{"formula": "Co1 Cu3 Fe2 O6", "sg": "C2/m, No. 12", "xc": "PBE+U", "enthalpy of formation [eV/atom]": -1.10}